Computed values

| Compound | System | Method | Remark | Harmonic wavenumber [cm-1] | Harmonic wavenumber with D in place of H [cm-1] |
|---|---|---|---|---|---|
| hydroxylated (101) face of α-cristobalite SiO₂ with 4.9 OH nm⁻² present as single silanols | band of the bend of OH bonded to Hf and Si (one mode per cell) at the reacting site after the step O-HfCl3* + HCOOH → O-HfCl2(O2CH)* + HCl (earlier: HfCl4 binds at O-H and loses Cl as HCl), 1.6 nm² surface cell | r2SCAN+rVV10 | such values missed their lab check in r2SCAN+rVV10; the product may have lower forms | 1119 | 865 |